{"formula": "interstitial O in amorphous InGaZnO4 of low density (5.24 g/cm³)", "case": "charge -1, with O bonded to Ga at 1.84 Å, Ga at 1.87 Å, Ga at 1.93 Å", "xc": "r²SCAN", "remark": "a learned potential made the glass; a lower form of another sort isn't counted", "net atomic charge of that O from Bader analysis [e]": -1.24}